| Compound | Space group | Case | Method | Remark | Surface energy σ [J m⁻²] |
|---|---|---|---|---|---|
| hexagonal CsNiI3 (10-10) | P6_3/mmc, hexagonal | 20.5 Å film | HSE06 hybrid DFT | not the ground state | 0.1 |